DFT results

According to PBEsol on HSE06 geometries, the N_O–Ti_Hf center in monoclinic hafnia (defect charge +2, S = 1/2, O position (3 × Hf, d_avg = 2.08 Å), ~C1 point symmetry) has a total spin population on the Hf atoms of 0.03 electrons, a total spin population on the N atoms of 0.70 electrons, a total spin population on the O atoms of 0.29 electrons and a total spin population on the Ti atoms of -0.03 electrons.